{"formula": "Cd2Zn2S3Se", "sg": "No. 35", "xc": "DFT (PBEsol)", "bulk modulus [GPa]": 66}
{"formula": "Hg4SSe2Te", "sg": "No. 121", "xc": "Stillinger-Weber (force field)", "remark": "without LO-TO splitting", "highest zone-center phonon frequency [cm⁻¹]": 329}